{"formula": "Ge-H bond oxidation by H₂O₂ with HF in aqueous solution, GeH₂(SiH₃)-H cluster model of SiGe", "case": "3 further explicit waters, etchant at 1 mol/L, its parts already together, one-step oxidation", "xc": "LC-ωPBE-D3(BJ)/SMD//B3LYP-D4", "remark": "this method missed its lab check", "Gibbs free energy of the reactant complex relative to the separated reactants at 25 °C [kJ/mol]": 22.9, "TS free energy vs. isolated reactants (Ge-O and H-O made, Ge-H and O-O broken, with H transfer) at 25 °C [kJ/mol]": 171.5, "ΔG(separated reactants → product complex) at 25 °C [kJ/mol]": -350.0}